## O site occupied by F in a stack of amorphous HfO2 between two W(110) contacts with an extra 6.2 O per nm², interface #1, 1.6 Å from the electrode's outermost atomic layer, first shell of 1 Hf and 2 W, 8.8×10¹³/cm²
r2SCAN meta-GGA results
remark: one site in one model
number of Bader electrons that the electrode gains from the defect: 0.48
length of the F atom's shortest bond, to Hf: 2.14 Å
Bader charge of the F atom: -0.80 e

## the reaction RuCl* → Ru* + Cl* on Ru(0001) precovered with 11.8 O per nm², 1.02 nm² cell
r2SCAN+rVV10//rev-vdW-DF2 results
remark: the same calculation in rev-vdW-DF2 missed its lab check on clean surfaces' barriers; the layer rearranges into a higher form than its reference, and a lower one may exist; no saddle, and the path may rise further; the top lies below the separated reactants or products
energy of the proposed path's top above the adsorbed reactant: 0.36 eV
energy of the proposed path's top above the separately adsorbed products: -0.04 eV